DFT results

* cubic copper(I) nitride, (210) face, terminated by Cu over Cu2N, from the bulk band edges: r²SCAN EA 4.60 eV
* Zn2GaO2N in Cmc21, no. 36, (100) face, terminated by ZnO over GaN, from the bulk band edges: r²SCAN EA 4.26 eV
* CaMgSnO4 in Imma, no. 74, (001) face, terminated by Ca over 2 O, from the bulk band edges: r²SCAN EA 1.88 eV
* BaAu2S2 in I41/amd, no. 141, (001) face, terminated by half a plane of BaS2 over 2 Au, from the bulk band edges: r2SCAN+rVV10 EA 2.99 eV
* Cs2Cu3SnF12 in R-3m, no. 166, (0001) face, terminated by 3 F over 3 Cu, from the bulk band edges: HSE06 EA 3.52 eV
* Mn2CrSbO6 in P21/c, no. 14, (001) face, terminated by Mn2O2 over 2 O, from the bulk band edges: r2SCAN+U EA 2.73 eV
* CaMoF6 in R-3, (0001) surface, ending in Ca over 3 F, from the bulk band edges: HSE06 EA 5.37 eV
* NaNd2IrO6 in P21/c, no. 14, (11-3) face, terminated by O over 2 O, from the bulk band edges: r²SCAN (remark: 4f levels left out) EA 4.18 eV
* Sr8Bi4OF2 in I4/mmm, no. 139, (103) face, terminated by half a plane of SrO over Sr, from the bulk band edges: HSE06 EA 1.00 eV
* orthorhombic silicon diarsenide, (010) face, terminated by As over 2 As, from the bulk band edges: HSE06 EA 3.78 eV
* CuGaTeSe in I212121, no. 24, (011) face, terminated by Se over Ga, from the bulk band edges: r2SCAN+rVV10 EA 4.50 eV
* CaLaAl3O7 in P21, no. 4, (10-1) face, terminated by O over CaAlO, from the bulk band edges: HSE06 EA 1.66 eV
* BaO3 in Aea2, no. 41, (011) face, terminated by half a plane of O over Ba, from the bulk band edges: HSE06 EA 0.08 eV
* strontium germanate (SrGeO3) in Pm-3m, no. 221, (100) face, terminated by GeO2 over SrO, from the bulk band edges: HSE06 EA 5.38 eV
* BaSb2F12 in P-1, (-111) surface, ending in F over half a plane of F, F, Sb, F, 2 F and Ba, from the bulk band edges: HSE06 EA 4.56 eV
* CuCrSnS4 in Imma, (110) surface, ending in half a plane of Cu over S, from the bulk band edges: r²SCAN EA 4.83 eV
* La3SnO6 in R-3, no. 148, (0001) face, terminated by half a plane of Sn over 3 O, from the bulk band edges: r²SCAN EA 1.40 eV
* NiCoCr4S8 in F-43m, no. 216, (110) face, terminated by 2 S over 2 Cr, from the bulk band edges: HSE06 EA 4.97 eV
* Ba2LaAg5S6 in C2/m, no. 12, (10-1) face, terminated by Ag over AgS, from the bulk band edges: HSE06 EA 2.96 eV
* rubidium hypophosphite (RbH2PO2) in Pnma, no. 62, (100) face, terminated by H over RbPO2, from the bulk band edges: r²SCAN EA 0.34 eV
* Y2Zr8O19 in P-4m2, no. 115, (001) face, terminated by O over Y, from the bulk band edges: HSE06 EA 4.89 eV
* AgCuCdSiTe4 in I-4, (103) surface, ending in Ag over Te, from the bulk band edges: r2SCAN+rVV10 EA 4.25 eV
* SrAg2NiF6 in P21/c, (10-1) surface, ending in F over F, F and Ag, from the bulk band edges: r2SCAN+U EA 3.58 eV
* VSbO5 in C2/c, no. 15, (100) face, terminated by O over O and VSbO, from the bulk band edges: HSE06 EA 6.02 eV
* Ti2Ru3As2 in R3m, no. 160, (01-12) face, terminated by half a plane of Ru over As, from the bulk band edges: HSE06 EA 3.79 eV
* AuI in P42/ncm, (001) surface, ending in I over 2 Au, from the bulk band edges: HSE06 EA 3.12 eV
* Cu2CdSiSe2S2 in C2, no. 5, (101) face, terminated by Cu2CdSiSe2S2 over Cu2CdSiSe2S2, from the bulk band edges: r²SCAN EA 4.31 eV
* AuSc3O6 in P-1, (1-10) surface, ending in half a plane of O over O, from the bulk band edges: r²SCAN EA 4.94 eV
* Bi4Nb2O11 in P-1, no. 2, (101) face, terminated by 2 O (out of BiO2) over Bi (out of BiO2) and Bi, from the bulk band edges: r²SCAN EA 3.00 eV
* BaCrP2O7 in P-1, no. 2, (011) face, terminated by O over O and Ba, from the bulk band edges: r2SCAN+U EA 1.66 eV
* LiSrBi in Pnma, no. 62, (001) face, terminated by Sr over Bi, from the bulk band edges: HSE06 EA 1.24 eV
* barium zinc tantalate (Ba3ZnTa2O9) in P-3m1, no. 164, (10-10) face, terminated by half a plane of BaZnO over 2 O, from the bulk band edges: HSE06 EA 0.99 eV